Computed values

cubic indium oxide, O self-interstitial (Oᵢ), charge state +1, total spin 1/2, approximate point group C1 by HSE → N↑ − N↓ summed over all In atoms -0.01 electrons, N↑ − N↓ summed over all O atoms 1.00 electrons
diamond cubic Si (Fd-3m), In on Si's site next to interstitial Si, charge 0, spin 1/2, about Cs symmetry by r²SCAN on HSE06 geometries (remark: probably depends on the cell's size) → N↑ − N↓ summed over all In atoms 0.03 electrons, N↑ − N↓ summed over all Si atoms 0.97 electrons
InP (indium phosphide), In-site vacancy (VIn), defect charge -2, electron spin 1/2, point symmetry close to C_3v by r²SCAN on HSE06 geometries → N↑ − N↓ summed over all In atoms 0.04 electrons, N↑ − N↓ summed over all P atoms 0.96 electrons